Simulation summary

SiH₃N(CH₃)₂(ads) on Mo(321)
functional: r2SCAN+rVV10//rev-vdW-DF2
remark: the same calculation in rev-vdW-DF2 missed its lab check on binding energies; some starts fell apart, so it may be short-lived
G_ads (harmonic), 10 Pa, 200 °C: -1.94 eV
G_ads (harmonic), 10 Pa, 300 °C: -1.64 eV
G_ads (harmonic), 10 Pa, 400 °C: -1.35 eV

Al[CH₃CH(CH₂)CH₃]3 adsorbate on the Al-terminated RuAl(100) slab
functional: detailed balance with unit sticking on r2SCAN+rVV10//rev-vdW-DF2
remark: the same calculation in rev-vdW-DF2 missed its lab check on binding energies
log₁₀ of the desorption rate coefficient in s⁻¹ at 200 °C: 2.2
log₁₀ of the desorption rate coefficient in s⁻¹ at 300 °C: 5.2
log₁₀ of the desorption rate coefficient in s⁻¹ at 400 °C: 7.3